Calculated properties

formula; symmetry; functional; remark; incompressibility [GPa]
rhombohedral Ta2CrCo3; R-3m, no. 166; SevenNet-0 (machine-learned potential); -; 209
rhombohedral ordered Cd0.8Hg0.2S; R3m, no. 160; PET-OMat-S (machine-learned potential); -; 53
trigonal SnSi6C; P3m1, no. 156; DFT (PBEsol); -; 91
Ta2NbWSe6; R3; PET-OMAD-S (machine-learned potential); doubtful: the cell is unstable against strain in DFT; 122
Ti2RhPtGa2; P-6m2; SevenNet-l3i5 (machine-learned potential); -; 171
rhombohedral Sc2ZnO4; R3m, no. 160; rigid-ion Morse (force field); -; 167
rhombohedral ordered GaP0.6As0.2Sb0.2; R3m, no. 160; PET-MAD-S 1.6 (machine-learned potential); -; 68
rhombohedral YIrH6; R-3m, no. 166; rVV10; -; 82
tetragonal LaPt2Zn2; P4/mmm, no. 123; MACE-MPA-0 (machine-learned potential); -; 96
ZnHfO3; R-3; PET-MAD-S 1.6 (machine-learned potential); -; 174
Mo6AlGe; Pm-3; HSE06 hybrid DFT; -; 256
orthorhombic BaPbSn2F8; Imm2, no. 44; SevenNet-0 (machine-learned potential); -; 37